Computed values

monoclinic GaAlFeMnF₁₀ (Cm, no. 8) by DFT-HSE06 (remark: doubtful: it includes the strain energy of another functional's geometry) -> formation energy referenced to the C2/m phases of MnFeGa₂F₁₀ and MnFeAl₂F₁₀ 3.506 meV per atom